Simulation summary

HfO2 containing a three-coordinate vacancy with Δμ(O) set to −3 eV was studied in r²SCAN (Freysoldt), where its E_opt of the first trapped electron equals 2.95 eV, its defect correlation energy U equals 0.561 eV and its binding energy E_bind equals 0.000 eV.